{"compound": "trigonal ordered Sn0.2Si0.8C", "space_group": "P3m1", "system": "neutral silicon vacancy (site 1 of 4), 30-atom cell, from the pure elements", "method": "SevenNet-0 (machine-learned potential)", "defect formation energy [eV]": 8.2}